Computed values

PBEsol on r²SCAN geometries gives a Ru substitutional on Ta (RuTa) in tantalum heminitride in P-31m, trigonal (remark: not checked against measurements) a Ru impurity formation energy, referenced to bulk Ru and bulk Ta of 2.20 eV. DFT (r2SCAN) gives the molecular O$_{2}$ interstitial defect in amorphous InZnO (In/Zn = 5/1) (charge -1, as a superoxide ion, with O bonded to In at 2.31 Å, In at 2.39 Å, and O bonded to In at 2.35 Å) (remark: a learned potential made the glass; in a larger cell the conduction band may take its electrons) an O–O bond length of 1.318 Å, a highest harmonic frequency from a partial Hessian of the defect atoms only of 1182 cm^-1 and an average Bader charge of those O atoms of -0.39 e. LAK on r²SCAN geometries predicts that an In atom (bonded to 6 O; 3.71 Å from the defect) at an O vacancy (charge +2; the missing O was bonded to 4 In; nearest metals In at 2.3 Å, In at 2.4 Å, In at 2.4 Å, In at 2.8 Å and In at 3.4 Å) in amorphous oxide with a metal composition of In:Ga:Zn = 10:1:1 (remark: such values missed their lab check, which had only other elements; a learned potential made the glass) has a ¹¹⁵In quadrupolar coupling constant C_Q of -247 MHz. PBEsol ΔSCF on r²SCAN+rVV10 geometries predicts that a C atom (in C8H21N2Si; bonded to 3 H and C; one of 4 alike) of reacted SiH2(NEt2)2 (split into C8H21N2Si (on Co and Si) and H (on Co)) on (111)-oriented CoSi$_{2}$ with a bare surface ending in the atomic planes Si, Co, Si (surface coverage 0.91 nm⁻²) (remark: not checked against measurements; other products may be lower; the hole is probably overscreened in this small cell) has a core-level C 1s binding-energy shift (relative to C bonded to 3 H and C in gaseous SiH2(NEt2)2, after adding the adsorbate-free surface's work function) of 0.15 eV.